When the band of the symmetric Ru-C stretch of C bonded to O and Ru (mixed with the skeletal bend at CH bonded to two C and Ru; skeletal bend at C bonded to O and Ru; one mode per cell) at the reacting site after the step Ru(chd)(CO)3 → Ru(chd)(CO)2* + CO (chd = 1,3-cyclohexadiene) on α-cristobalite SiO2(101) slab bearing 4.9 single silanols (≡Si-OH) per square nanometer of surface (1.6 nm² cell) is calculated with PBEsol (remark: not checked against measurements; the product may have lower forms), the integrated IR absorption intensity per cell, polarised along the surface normal is 2.0 km/mol.

We ran PBEsol on the band of the N-C stretch of CH2 bonded to C and N (the 4th highest in wavenumber of 4 such; one mode per cell) at the reacting site after the step Hf(NEtMe)4 → Hf(NEtMe)3* + NEtMe* on clean β-Si3N4(0001) slab (1.5 nm² cell) (remark: not checked against measurements; the product may have lower forms; rough, from few k-points) and found that its integrated IR absorption intensity per cell, summed over both in-plane polarisations is 10 km/mol.

When the band of the Ga-O stretch of OH bonded to Ga (one mode per cell) at the reacting site before the step O-H* + O-SiH2(NEt2)* → (O)2SiH2* + HNEt2 (earlier: SiH2(NEt2)2 binds at O-H and loses NEt2 as HNEt2) on amorphous InGaZnO4 slab bearing 6.9 OH per square nanometer of surface (1.2 nm² cell) is calculated with rev-vdW-DF2 (remark: not checked against measurements; one small patch, and a learned potential made the glass), the integrated IR absorption intensity per cell, polarised along the surface normal is 16 km/mol.

When the band of the Si-N stretch of NH2 bonded to Si (3 modes per cell) at the reacting site after the step N-H* + MoO2Cl2 → N-MoO2Cl* + HCl on Si(100)-(2×1) surface made up of H–Si–Si–NH2 dimers with all NH2 groups on one side of the row (1.2 nm² cell) is calculated with r2SCAN+rVV10 (remark: not checked against measurements; the product may have lower forms), the integrated IR absorption intensity per cell, polarised along the surface normal is 7.3 km/mol.